Calculated properties

[HSE06+BSE] Li2PbGeS4 [I-42m], +2.4% uniaxial strain along [001]: refractive index at 589 nm with excitons = 3.149